Computed values

formula, system, theory, remark, result
reaction Ti(cyclo[CCHCHCHCH])(N(CH3)2)3* → Ti(N(CH3)2)3* + cyclo[CCHCHCHCH]* on Si-terminated C54-TiSi2(111), -, r2SCAN+rVV10//rev-vdW-DF2, this method puts whole depositions too far uphill; the surface itself rearranges, Δ_rE for separately adsorbed species -0.13 eV
clean β-Ga2O3(010), "ligand transfer O* + MoF6 → O-MoF5* + F*, which hands F to a top Ga atom (originally bonded to 3 O), 1.37 nm² surface cell", HSE06-D3(BJ)//r2SCAN+rVV10, "not checked against measurements; other bonds change too; the surface is metastable, as it has a lower form", "product energy relative to the isolated reactants, at the most favourable site found -3.48 eV"
the reaction Ni(iPr-amd)* → Ni* + iPr-amd* on Al/Ni-terminated NiAl(110), "iPr-amd: N,N'-diisopropylacetamidinate", r2SCAN+rVV10//rev-vdW-DF2, this method puts whole depositions too far uphill, Δ_rE for separately adsorbed species 0.37 eV
the reaction Ni(CH2CHCH2)(Cp)* → Ni(CH2CHCH2)* + (Cp)* on Ni/Si-terminated NiSi(010) (axes b < a < c), -, optB88-vdW//rev-vdW-DF2, this method puts whole depositions too far uphill, Δ_rE for separately adsorbed species -2.09 eV
surface reaction CHCHCCHO(ads) + O(ads) → CHCHCCO(ads) + OH(ads) on Cu(111), -, rev-vdW-DF2, not checked against measurements, Δ_rE for separately adsorbed species -0.19 eV
the reaction SiH3Br* → SiH2Br* + H* on Si-terminated TaSi2(10-12), -, rev-vdW-DF2, not checked against measurements, Δ_rE for separately adsorbed species -1.09 eV
pristine Co(0001), "reaction C6H17N2Si* + H2 → SiMe2(NMe2)2 + H* at a full inhibitor layer of bis(dimethylamino)dimethylsilane (bound by SiMe2(NMe2)2 → SiC6H17N2* + ½ H2; 0.7 per nm²), 1.47 nm² supercell", RPBE//r2SCAN+rVV10, r2SCAN+rVV10 missed its lab check on layers' densities and losses, ΔE_rxn (separated reactants → adsorbed products) -0.87 eV; reaction energy from the separated reactants to the separated products -1.85 eV; desorption energy of the gaseous by-product -0.98 eV
amorphous HfO2 surface with an OH density of 6.7 nm⁻², "reaction OH* + CF3COOH → O2CCF3* + H2O, 1.19 nm² supercell", ωB97M-V//r2SCAN+rVV10, not checked against measurements; one patch of a glass that a learned potential made, ΔE_rxn (separated reactants → adsorbed products) -1.62 eV; reaction energy from the separated reactants to the separated products -0.93 eV; desorption energy of the gaseous by-product 0.70 eV
surface decomposition of AlHF* to AlH* + F* on the Al termination of Al3Ta(110), -, optB88-vdW//rev-vdW-DF2, this method puts whole depositions too far uphill, Δ_rE for separately adsorbed species 0.61 eV
"Cu2O(100) with 5.6 bridging OH per nm² (a model of copper's native oxide), carrying the product of O-H* + RuO4 → O-RuO3(OH)*", "reaction RuO3(OH)* + H2 → RuHO3* + H2O, 1.43 nm² supercell", rev-vdW-DF2//r2SCAN+rVV10, not checked against measurements; the precursor's own reaction is doubtful, reaction energy from the separated reactants to the separated products 0.03 eV
*CF3C(O)O → *CF2C(O)O + *F over Ir(111), -, rev-vdW-DF2, not checked against measurements, Δ_rE for separately adsorbed species 0.48 eV
*WO(OH)Cl2 → *WO2Cl2 + *H over W(110), -, RPBE//rev-vdW-DF2, this method puts whole depositions too far uphill; a pose with a barely broken bond is lower, Δ_rE for separately adsorbed species -0.47 eV
"decomposition CH3* → CH2* + H* over Si-terminated IrSi(011), indexed with b < a < c", -, r2SCAN+rVV10//rev-vdW-DF2, not checked against measurements, Δ_rE for separately adsorbed species 0.44 eV
x = 1.75 composition of a-SiOₓ modeled by Si40O70, "reaction Si-Si + HF → Si-F + H-Si of one molecule with one Si-Si bond, at one 2.35 Å bond picked for a low product, with the attacked Si bonded to 3 O and 1 Si, and the leaving Si to 3 O and 1 Si at angles of 106°, 111° and 113° to the bond", r2SCAN on r2SCAN+rVV10 geometries, the same calculation in r2SCAN+rVV10 missed its lab check on reaction energies; the glass is a bond-switching model, "reaction energy ΔE referenced to the isolated molecule and the bare glass, negative if favorable -1.85 eV"
"silicon (100) surface, 2×1 dimer reconstruction, with one hydrogen atom on each dimer atom", "reaction Si-H* + SiH2I2 → Si-SiH2I* + HI, 1.18 nm² supercell", r2SCAN+rVV10, not checked against measurements; other bonds change too, ΔE_rxn (separated reactants → adsorbed products) 0.23 eV; reaction energy from the separated reactants to the separated products 0.44 eV; desorption energy of the gaseous by-product 0.21 eV
Re(0001) with a terrace Cl coverage of 5.7 nm⁻², "etch step *ReCl2 + *Cl → ReCl3(g) (the Re is an adatom, and takes Cl from the terrace), 1.05 nm² surface cell", r2SCAN+rVV10, not checked against measurements; the open-shell product is less sure, energy change of reaction through to fully separated products 5.61 eV; product desorption energy 4.97 eV; desorption energy of the gas-phase product from its most stable adsorbed configuration found 5.02 eV
"*N(CH3)2 → *CH3NCH2 + *H on t-MoSi2(112) (tetragonal phase, Si-terminated)", -, RPBE//rev-vdW-DF2, not checked against measurements, Δ_rE for separately adsorbed species 0.48 eV
a-SiO2 with OH:Si = 1:6 (Si36O75H6 cell), "reaction Si-OH + HF → Si-F + H2O of one molecule with one Si-OH bond, lowest obtained in a survey of bonds of the same type", PBE0-D3(BJ) on r2SCAN+rVV10 geometries, the same calculation in r2SCAN+rVV10 missed its lab check on reaction energies; the glass is a bond-switching model, "reaction energy (relative to the gas-phase molecule and pristine glass, by-product in the gas phase, negative if exothermic) -0.33 eV"
β-Si3N4(0001) with 6.0 OH and 6.0 NH per nm², "reaction O-H* + RuO4 → O-RuO3(OH)*, 1.50 nm² cell", HSE06-D3(BJ)//r2SCAN+rVV10, not checked against measurements; its electronic state is in doubt; the slab has a lower form, "reaction energy with the products still adsorbed and the surface annealed, referenced to the separated reactants 0.69 eV"
amorphous Ta2O5 surface with an OH density of 4.7 nm⁻², "reaction HfCp2Me2 → Hf(C5H5)2Me* + Me* (HfCp2Me2 = bis(cyclopentadienyl)dimethylhafnium), 1.27 nm² supercell", rev-vdW-DF2//r2SCAN+rVV10, not checked against measurements; one patch of a glass that a learned potential made; the slab has a lower form, ΔE_rxn (separated reactants → adsorbed products) -1.30 eV
amorphous SiN:H network in which H makes up 20% of the atoms (Si44N62H26 cell), "reaction Si-H + H2 → Si-H + H2 of one molecule with one Si-H bond, one representative 1.45 Å bond, attacked Si coordinated by 1 H and 3 N, leaving H by 1 Si", rev-vdW-DF2 on r2SCAN+rVV10 geometries, "the same calculation in r2SCAN+rVV10 missed its lab check on reaction energies; the glass is a bond-switching model; an exchange, so it measures only a rearrangement of the glass", "reaction energy (relative to the gas-phase molecule and pristine glass, by-product in the gas phase, negative if exothermic) 0.00 eV"
Nb(110) with a terrace Br coverage of 0.8 nm⁻², "etch step *NbBr3 + *Br → NbBr4(g) (the Nb is an adatom, and takes Br from the terrace), 1.23 nm² surface cell", rev-vdW-DF2//r2SCAN+rVV10, not checked against measurements, "reaction energy to the adsorbed products, before desorption 0.28 eV; ΔE_r to the lowest-energy adsorbed product found 0.22 eV"
clean CoSi2(111) surface with Si-Co-Si trilayer termination, "reaction BuSH → SBu* + H* (by S-H scission; BuSH = butanethiol), 1.10 nm² supercell", optB88-vdW//r2SCAN+rVV10, not checked against measurements, ΔE_rxn (separated reactants → adsorbed products) -2.02 eV
"dried amorphous SiO2, with strained, exposed Si and 1.4 free OH per nm²", "reaction O-H* + SiMe3(NMe2) → O-SiMe3* + HNMe2 (first ligand exchange), 1.45 nm² cell", r2SCAN+rVV10, not checked against measurements; one patch of a glass that a learned potential made, "reaction energy from separated reactants to separated products -1.04 eV; reaction energy to the adsorbed product state, referenced to the separated reactants, before desorption -1.52 eV; desorption energy of the gaseous product 0.49 eV"
glassy CaMgSi2O6, "reaction Mg-O + H2O → Mg-OH + H-O of one molecule with one Mg-O bond, lowest obtained in a survey of bonds of the same type", PBE0-D3(BJ) on r2SCAN+rVV10 geometries, the same calculation in r2SCAN+rVV10 missed its lab check on reaction energies; a learned potential made the glass; the search is unsure in glasses with a metal; the attacked bond doesn't fully break; includes a lasting rearrangement of the glass, "reaction energy ΔE referenced to the isolated molecule and the bare glass, negative if favorable -1.12 eV"
TiN(100) (clean surface), "reaction [C2H3O2]* + TiCl4 → Cl* + [C2H3O2]TiCl3* at a full inhibitor layer of acetic acid (bound by AcOH → C2H3O2* + ½ H2; 5.6 per nm²), 1.78 nm² supercell", r2SCAN+rVV10, not checked against measurements, ΔE_rxn (separated reactants → adsorbed products) -0.40 eV
reaction Mo(N(CH3)2)3(NH)* → Mo(HN(CH3)2)(N(CH3)2)2N* on Mo/N-terminated β-Mo2N(001), -, r2SCAN+rVV10//rev-vdW-DF2, this method puts whole depositions too far uphill, Δ_rE for separately adsorbed species 0.02 eV
pristine Mo(110), "reaction Ru(EtCp)2 → C14H17Ru* + H* (by C-H scission; Ru(EtCp)2 = bis(ethylcyclopentadienyl)ruthenium) at a full inhibitor layer of bis(dimethylamino)dimethylsilane (bound by SiMe2(NMe2)2 → SiC6H17N2* + ½ H2; 2.0 per nm²), less one molecule per cell,, 1.54 nm² supercell", rev-vdW-DF2//r2SCAN+rVV10, "not checked against measurements; the inhibitors move aside, over an unknown barrier", ΔE_rxn (separated reactants → adsorbed products) -2.10 eV
reaction Sc(Me-amd)* → Sc(CH3NC(CH3)NCH2)* + H* on Sc/Si-terminated ScSi(010) (axes c < a < b), "Me-amd: N,N'-dimethylacetamidinate", r2SCAN+rVV10//rev-vdW-DF2, this method puts whole depositions too far uphill; the program warned about an electronic state, Δ_rE for separately adsorbed species 0.11 eV
elementary step Rh(CF3C(O)CC(CF3)O)(CO)2* → Rh(CO)2* + CF3C(O)CC(CF3)O* over the Rh(111) slab, -, RPBE//rev-vdW-DF2, this method puts whole depositions too far uphill, Δ_rE for separately adsorbed species -0.29 eV
reaction Ti(Cp)* → Ti* + (Cp)* on Si-terminated TiSi(210) (axes b < c < a), -, rev-vdW-DF2, this method puts whole depositions too far uphill, Δ_rE for separately adsorbed species 1.51 eV
the reaction Ru(chd)* + O* → Ru(cyclo[CH2CHCHCHCHCH])* + OH* on Ru(0001), "chd: 1,3-cyclohexadiene", r2SCAN+rVV10//rev-vdW-DF2, this method puts whole depositions too far uphill, Δ_rE for separately adsorbed species 0.25 eV